[r2SCAN+rVV10] film of hexagonal Nb3Te4(10-10) on cubic CdTe(110) (remark: this method failed a lab check: work of separation): work of separation per unit area = 0.660 J/m^2
[HSE06 with r2SCAN's spin-orbit shift] monolayer LaOI stacked on monolayer BiOI: computed band gap of the bottom layer = 2.01 eV, computed band gap of the top layer = 4.50 eV
[DFT-r2SCAN] Ni3FeS4 (nickel iron sulfide) (P-43m): V/N = 17 Å^3/atom
[r2SCAN+rVV10] film of orthorhombic MoGe2(001) on cubic TaN(100): work of separation per unit area = 2.59 J/m^2, shortest interfacial contact distance = 2.20 angstrom, interfacial contact potential = 1.18 eV